DFT results

| formula | symmetry | case | functional | remark | result |
|---|---|---|---|---|---|
| the aqueous cleavage of the Zr-O bond of Zr(OSiH3)2(OH)-OSiH3 (a cluster model of a silicate of Zr) by water | - | 3 further explicit waters, in pure water, hydrolysis | LC-ωPBE-D3(BJ)/SMD//B3LYP-D4 | this method missed its lab check; includes the metal's uptake of water; the metal may hold too few waters; forms with a further bridge, which can be much lower, were left out | complexation free energy at 25 °C (reactant complex minus separated reactants) -25.7 kJ mol⁻¹; transition-state Gibbs energy with respect to the separated reactants (Zr–O scission, 25 °C) 21.9 kJ mol⁻¹; free energy of the product complex with respect to the isolated reactants at 25 °C -3.3 kJ mol⁻¹ |
| corundum (Al2O3) | - | Y–vacancy complex (Y_Al–Vac_Al), charge 0, spin 1/2, about C1 symmetry, nucleus: Al with 6 O at 1.83 to 1.98 Å, 1.98 Å from the atom with the most spin | r²SCAN on HSE06 geometries | a lower, rearranged state exists | ²⁷Al nuclear quadrupole coupling constant (NQCC) 4.77 MHz; ∫(ρ↑ − ρ↓) dV over the atom's Voronoi cell -0.006 electrons |
| cubic Y2O3 | Ia-3 | Hf–vacancy complex (Hf_Y–Vac_O), lowest-energy structure taken separately for each charge | DFT-HSE06 | the supercell may bias an open shell's anisotropy; not checked against measurements | ΔE_f (q = 0) at a hydrostatic volume change ΔV/V_0 = -1.5% -68 meV; ΔE_f (q = 0) at a hydrostatic volume change ΔV/V_0 = +1.5% 60 meV; strain-induced change in formation energy of the defect in charge state 0, most favourable orientation, (001) biaxial strain of -2% -124 meV; strain-induced change in formation energy of the defect in charge state 0, most favourable orientation, (001) biaxial strain of +2% 74 meV; E_form(ε = -1%) − E_form(ε = 0), uniaxial σ ∥ [110], q = 0, lowest-energy orientation -43 meV; E_form(ε = +1%) − E_form(ε = 0), uniaxial σ ∥ [110], q = 0, lowest-energy orientation -10 meV |
| amorphous SiO2 with 4.1 OH per nm² | - | band of the umbrella of CH3 bonded to N (one mode per cell) at the reacting site after the step (O)2Hf(NEtMe)2* + H2O → (O)2Hf(NEtMe)(OH)* + HNEtMe (earlier: Hf(NEtMe)4 binds at O-H and loses NEtMe as HNEtMe, then the grafted group loses NEtMe as HNEtMe to another O-H), 1.5 nm² cell | rev-vdW-DF2 | such values missed their lab check in r2SCAN+rVV10; one small patch, and a learned potential made the glass; the product may have lower forms | harmonic frequency 1399 cm^-1 |
| the reaction AlH3(N(CH3)3)* → AlH3* + N(CH3)3* on Ru(0001) precovered with 11.8 F per nm² | - | 1.02 nm² cell | optB88-vdW//rev-vdW-DF2 | the same calculation in rev-vdW-DF2 missed its lab check on clean surfaces' barriers; an adsorbed state may be short-lived; it may split as it lands; only an estimate, as no saddle converged | energy barrier for the surface reaction from the adsorbed initial state 2.70 eV |
| tetragonal SrTiO3 | I4/mcm | vacancy of Ti, net spin 0 μB at charge 0 and 1 μB at charge -1, in a metastable form at charge 0 | DFT-r2SCAN | a lower electronic state was found; one charge is never the lowest (negative U); one charge would lose its carrier to a band; depends on the cell's size; the host itself traps this carrier about as well; may include a distortion of the host itself; this method missed its lab check | trap level E_t − E_v (0/-) -0.38 eV; trap depth E_c − E_t (0/-) 2.68 eV |
| t-PbTiO3(001) (space group P4mm) between VN(001) electrodes in short circuit | - | 16 cation planes thick, ending in TiO2 below and PbO above, rock-salt VN strained to fit the film, abrupt single-domain model, polarized toward the top interface | RPBE on r²SCAN+rVV10 geometries | not checked against measurements; the electrode is strained by up to 5.3%; sensitive to spin; carriers spilled into the film in r2SCAN+rVV10, so barriers and fields reflect a pinned band edge, not the interface | E_z in the film (+z along the out-of-plane polarization) -0.5 MV/cm |
| an NbOI2-type monolayer of TiOBr2 | - | in a form with the cell's two metals shifted opposite ways, on its own relaxed lattice | DFT (LDA) | not checked against measurements | energy difference ΔE (this structure minus the polar one) 4.82 meV per 8-atom cell |